## HfAuCuIn, slab model of the (110) surface, about 9 Å thick
vdW-DF3-opt1 results
density of states within about 0.2 eV of the Fermi energy: 0.478 states/eV per atom

## La4Sn2O(100) surface (I4/mmm, No. 139), 12.1 Å film
HSE06 hybrid DFT results
density of states within about 0.2 eV of the Fermi energy: 0.918 states/eV per atom

## ThN, slab model of the (001) surface, about 13 Å thick, with Zr for the outermost Th
PBEsol+SOC results
density of states within about 0.2 eV of the Fermi energy: 0.431 states/eV per atom

## Pd3Ge4(11-20) surface (R-3m, No. 166), 7.9 Å film
r2SCAN meta-GGA results
density of states within about 0.2 eV of the Fermi energy: 0.456 states/eV per atom

## SrGa2Al(110) surface (Pnma, No. 62), 9.1 Å film
HISS results
density of states within about 0.2 eV of the Fermi energy: 0.309 states/eV per atom

## La2Ru2Al(100) surface (Immm, No. 71), 4.0 Å film
HSE06 hybrid DFT results
density of states within about 0.2 eV of the Fermi energy: 0.589 states/eV per atom

## Fe2Co2Ni(100) surface (I4mm, No. 107), 6.1 Å film
HSEsol results
remark: doubtful: the run may have ended in a false, metastable or unconverged electronic or spin state
density of states within about 0.2 eV of the Fermi energy: 0.277 states/eV per atom
DOS spin polarization near EF: -29.34 %
largest local magnetic moment (spin contribution): 3.261 Bohr magnetons

## TiNb (Pm-3m), (110) surface, 9.1 Å film
DFT (PBEsol) results
density of states within about 0.2 eV of the Fermi energy: 1.632 states/eV per atom

## C40 TiSi2(0001) surface, 8.7 Å film
HSE03 results
density of states within about 0.2 eV of the Fermi energy: 0.369 states/eV per atom

## PtAu2(11-20) surface (P-3m1, No. 164), 5.7 Å film
r2SCAN meta-GGA results
density of states within about 0.2 eV of the Fermi energy: 0.531 states/eV per atom

## Ti3Mo2Zn(101) surface (P4/mmm, No. 123), 12.0 Å film
r2SCAN meta-GGA results
remark: doubtful: the average over energy may be far from the value at the Fermi level itself, and can even change the other way
density of states within about 0.2 eV of the Fermi energy: 1.023 states/eV per atom

## NiAgCu2In2 (P3m1, No. 156)
HSE06 hybrid DFT results
density of states within about 0.2 eV of the Fermi energy: 0.234 states/eV per atom

## CaRuP(101) surface (P4/nmm, No. 129), 10.4 Å film
HSE06 hybrid DFT results
density of states within about 0.2 eV of the Fermi energy: 0.552 states/eV per atom

## Ta2NbP3, slab model of the (10-10) surface, about 10 Å thick ({11-20} on the underlying hexagonal axes), with Mo for the outermost Ta
optB88-vdW results
density of states within about 0.2 eV of the Fermi energy: 0.625 states/eV per atom

## ZrPtIn(110) surface (F-43m, No. 216), 11.2 Å film
SG4 results
density of states within about 0.2 eV of the Fermi energy: 1.155 states/eV per atom

## CaAu2AgZn2 (P-3m1, No. 164)
HSE06 hybrid DFT results
density of states within about 0.2 eV of the Fermi energy: 0.311 states/eV per atom

## CsF2, (001) film, about 11 Å thick
r2SCAN meta-GGA results
remark: doubtful: the average over energy may be far from the value at the Fermi level itself, and can even change the other way
density of states within about 0.2 eV of the Fermi energy: 0.923 states/eV per atom

## TaSn2(0001) surface (P6222, No. 180), 7.4 Å film
HSE06 hybrid DFT results
density of states within about 0.2 eV of the Fermi energy: 0.846 states/eV per atom

## Sr2NiCu, slab model of the (10-10) surface, about 7 Å thick (on the ordered crystal's own axes)
SCAN+rVV10 results
remark: doubtful
density of states within about 0.2 eV of the Fermi energy: 0.726 states/eV per atom

## Cu3Si2(10-11) surface (R-3m, No. 166), 6.9 Å film
r2SCAN meta-GGA results
density of states within about 0.2 eV of the Fermi energy: 0.318 states/eV per atom

## Cu2In2Sb (C2/m, No. 12)
BEEF-vdW results
density of states within about 0.2 eV of the Fermi energy: 0.345 states/eV per atom

## FeB4 (P63/mmc), (10-10) surface, 4.9 Å film
r2SCAN meta-GGA results
density of states within about 0.2 eV of the Fermi energy: 0.198 states/eV per atom
DOS spin polarization near EF: -30.72 %
largest local magnetic moment (spin contribution): 2.627 Bohr magnetons

## LaRu (P63/mmc), (11-20) surface, 7.3 Å film
HSE06 hybrid DFT results
density of states within about 0.2 eV of the Fermi energy: 0.522 states/eV per atom

## Mg2Rh2Zn(100) surface (P4/mbm, No. 127), 12.9 Å film
HSE12s results
remark: doubtful
density of states within about 0.2 eV of the Fermi energy: 0.198 states/eV per atom

## Mn2Fe5Co(100) surface (I4mm, No. 107), 7.9 Å film
HSE06 hybrid DFT results
density of states within about 0.2 eV of the Fermi energy: 0.297 states/eV per atom
DOS spin polarization near EF: -30.52 %
largest local magnetic moment (spin contribution): 3.870 Bohr magnetons

## SrMgAu5(100) surface (I-4m2, No. 119), 10.7 Å film
r2SCAN meta-GGA results
density of states within about 0.2 eV of the Fermi energy: 0.354 states/eV per atom

## Au4Cu4Ge (I4/mmm, No. 139)
r²SCAN+SOC results
density of states within about 0.2 eV of the Fermi energy: 0.296 states/eV per atom

## V2MoGe6(001) surface (C222, No. 21), 13.2 Å film
HSE06 hybrid DFT results
density of states within about 0.2 eV of the Fermi energy: 0.246 states/eV per atom
DOS spin polarization near EF: -51.71 %
largest local magnetic moment (spin contribution): 2.411 Bohr magnetons

## ZrPd2Zn2 (P4/mbm), (101) surface, 10.6 Å film
r2SCAN meta-GGA results
density of states within about 0.2 eV of the Fermi energy: 0.562 states/eV per atom

## CuInSn2(110) surface (P4/mmm, No. 123), 6.8 Å film
HSEsol results
density of states within about 0.2 eV of the Fermi energy: 0.273 states/eV per atom

## Co3Cu(110) surface (P4/mmm, No. 123), 3.5 Å film
r2SCAN meta-GGA results
density of states within about 0.2 eV of the Fermi energy: 0.852 states/eV per atom
DOS spin polarization near EF: -57.20 %
largest local magnetic moment (spin contribution): 1.953 Bohr magnetons

## RhAs(100) surface (Pnma, No. 62), 5.6 Å film
TM results
density of states within about 0.2 eV of the Fermi energy: 0.817 states/eV per atom